Simulation summary

## hydroxylated m-ZrO2(-111) at a bridging OH coverage of 4.5 nm⁻², Zr atom (in C6H18N3O3Zr; bonded to 3 N, and to 2 O of the surface) of the adsorbed product of the step O-Zr(NMe2)3* + O3 → O-Zr(NMe2)2(NMeCH2-OOOH)* (earlier: Zr(NMe2)4 binds at O-H and loses NMe2 as HNMe2), adsorbed at an areal density of 0.75/nm²
HSE06 ΔSCF on r2SCAN+rVV10 geometries results
remark: its lab check passed, but had no case like this; its calibration, in a metal, may not carry over; the product may have lower forms; less sure for a transition metal in a compound
Zr 3d5/2 core-level binding energy (CLBE, from the surface's pre-adsorption vacuum level, aligned to one measured peak): 185.41 eV

## the reaction CHC(O)CHCO* → OCCHCO* + CH* on Co(0001)
harmonic transition-state theory on optB88-vdW//rev-vdW-DF2 results
remark: the same calculation in rev-vdW-DF2 missed its lab check on barriers
log10 k_fwd (s⁻¹) at 200 °C: 9.4
log10 k_fwd (s⁻¹) at 300 °C: 10.1
log10 k_fwd (s⁻¹) at 400 °C: 10.5
log₁₀(k_−1/s⁻¹), reverse step, per site with θ = 1 for each reacting adsorbate, T = 300 °C: 6.3

## pristine NiSi(010) in the Pnma setting with b as the smallest lattice parameter, C atom (in CH3AlCl; bonded to 3 H and Al) of reacted AlMe2Cl (split into CH3AlCl (on Ni and Si) and CH3 (on Si)), adsorbed at an areal density of 0.89/nm²
PBEsol ΔSCF on r2SCAN+rVV10 geometries results
remark: not checked against measurements; the thin slab distorts; the surface is metastable, as it has a lower form; other products may be lower
C 1s binding energy shift relative to C bonded to 3 H and Al in gas-phase AlMe2Cl, with the work function of the adsorbate-free surface added: -1.80 eV

## polar Pca2₁ phase of ZrO2 with 6.25 cat.% Y and F on 3.12% of anion sites, cell relaxed to zero stress, single Zr30Y2O62F2 SQS, lowest-energy polarization inversion path found with no imposed uniformity, 32 f.u.
r2SCAN+rVV10 results
remark: not checked against measurements; its saddle is one of uniform reversal
ferroelectric switching barrier: 40.9 meV per formula unit

## HCl adsorbed on Si(100)-(2×1) with one NH2 and one H per dimer, all NH2 on the same side of the row, molecular adsorption, coverage 0.85 nm⁻²
rev-vdW-DF2//r2SCAN+rVV10 results
remark: not checked against measurements; at best metastable, as a reacted form is lower in r2SCAN+rVV10
adsorption energy (negative if bound): -0.24 eV

## wurtzite GaN (P63mc), Re on Ga's site, net spin 1 μB at charge +3 and 2 μB at charge +2
r2SCAN meta-GGA results
remark: such energies were too low in their lab check
photon energy of vertical emission on electron capture at charge +3, if radiative: 1.76 eV
vertical optical ionization energy, hole to the valence band, initial charge state +3: 0.61 eV

## reaction Ru(acac)3* → Ru(CH3C(O)CHC(CH2)O)(acac)2* + H* on Ru(0001) precovered with 0.6 acac per nm², 1.59 nm² cell, acac: acetylacetonate
r2SCAN+rVV10//rev-vdW-DF2 results
remark: the same calculation in rev-vdW-DF2 missed its lab check on clean surfaces' barriers
activation energy from the adsorbed reactant: 0.05 eV
TS energy shift, covered minus clean surface, gas-referenced: 0.10 eV

## amorphous SiO2 surface bearing 4.1 OH groups per nm², reaction C5H9O2* + H2 → tBuCOOH + H* at a full inhibitor layer of pivalic acid (bound by tBuCOOH + OH* → C5H9O2* + H2O; 2.8 per nm²), 1.45 nm² surface unit cell
HSE06-D3(BJ)//r2SCAN+rVV10 results
remark: r2SCAN+rVV10 missed its lab check on layers' densities and losses; one patch of a glass that a learned potential made; the slab has a lower form
ETS − EIS, with the adsorbed state as initial state (IS): 1.90 eV
ΔETS (vs. separated reactants): 1.77 eV
ΔE_rxn (separated reactants → adsorbed products): 0.46 eV
energy of the separated products relative to the separated reactants: 1.02 eV
desorption energy E_des of the gas-phase product: 0.56 eV